Calculated properties

Q: What does r2SCAN give for Rh5NiAl6 (Cmmm)?
A: The bulk modulus is 207 GPa.

Task: estimate the PET-MAD-S 1.6 (machine-learned potential) result for WV4C4N (R-3m).
Answer: bulk modulus 275 GPa

Task: estimate the PET-OMat-S+D3(BJ) (machine-learned potential) result for FeBaSeO6 (P312) (using the BaFeTeO6 cell parameters).
Answer: bulk modulus 68 GPa

Q: What does r2SCAN give for WNb2ZrC4 (R3m)?
A: The bulk modulus is 307 GPa.

Task: estimate the MACE-MPA-0 (machine-learned potential) result for NaLaTi2O6 (P4/mmm).
Answer: bulk modulus 189 GPa

Task: estimate the N12 result for tetragonal YSi2.
Answer: bulk modulus 116 GPa

Q: What does r2SCAN give for In3Y6O2 (I4/mmm)?
A: The bulk modulus is 70 GPa.

Task: estimate the SevenNet-0 (machine-learned potential) result for Al4CuRu2 (R-3m).
Answer: bulk modulus 152 GPa

Task: estimate the PET-OMat-S (machine-learned potential) result for AlCuRu2 (P4/mmm).
Answer: bulk modulus 202 GPa

Task: estimate the SevenNet-0 (machine-learned potential) result for InBiSe2 (R-3m).
Answer: bulk modulus 27 GPa

Q: What does r2SCAN give for GdRbTe2 (R-3m)?
A: The bulk modulus is 29 GPa.

Task: estimate the r2SCAN result for CoFe3Si4 (R3) (remark: doubtful).
Answer: bulk modulus 222 GPa

Q: What does LDA give for NiSi2 (Fm-3m)?
A: The bulk modulus is 166 GPa.

Task: estimate the PET-OMat-S (machine-learned potential) result for Pt4CoNi3 (C2/m).
Answer: bulk modulus 203 GPa

Q: What does r2SCAN give for Ga3Al5N4As4 (Cm)?
A: The bulk modulus is 103 GPa.

Task: estimate the GAM result for InSbTe2 (P4/mmm).
Answer: bulk modulus 31 GPa

Q: What does MACE-MPA-0 (machine-learned potential) give for Ta3TiSi2C6 (P3m1)?
A: The bulk modulus is 162 GPa.

Q: What does Stillinger-Weber (force field) give for Zn4S2SeTe (Aem2)?
A: The bulk modulus is 86 GPa.

Task: estimate the r2SCAN result for BaBiSbO6 (P312).
Answer: bulk modulus 87 GPa

Q: What does SevenNet-l3i5 (machine-learned potential) give for AuAgSr2O4 (C2/m)?
A: The bulk modulus is 74 GPa.

Q: What does r2SCAN give for SnCu2SiP4 (I-4)?
A: The bulk modulus is 90 GPa.

Q: What does PBEsol give for Ti3Ta4 (P6/mmm) (remark: doubtful: the cell is unstable against strain in DFT)?
A: The bulk modulus is 161 GPa.

Q: What does r2SCAN give for Y2S3 (P-3m1)?
A: The bulk modulus is 72 GPa.

Q: What does r2SCAN give for Pd2ZrSb (P63/mmc)?
A: The bulk modulus is 149 GPa.

Task: estimate the MACE-MPA-0 (machine-learned potential) result for Cu3Ni3Hf2 (R32).
Answer: bulk modulus 150 GPa

Q: What does PBEsol give for InPd (C2/m)?
A: The bulk modulus is 125 GPa.

Q: What does rev-vdW-DF2 give for Y2SSe2 (R3m) (using the Bi2SSe2 cell parameters)?
A: The bulk modulus is 25 GPa.

Q: What does PBEsol give for Co3Ag4Cu5 (P3m1)?
A: The bulk modulus is 156 GPa.

Task: estimate the rVV10 result for C10Cl4N4S4 (P21/c).
Answer: bulk modulus 14 GPa

Task: estimate the MACE-MPA-0 (machine-learned potential) result for Al7Ag5 (Amm2).
Answer: bulk modulus 80 GPa

Q: What does MACE-MPA-0 (machine-learned potential) give for Sn3Rh7 (C2/m)?
A: The bulk modulus is 189 GPa.

Q: What does vdW-DF3-opt1 give for Se2F (C2/m) (remark: doubtful: the smearing may have much effect on the result)?
A: The bulk modulus is 28 GPa.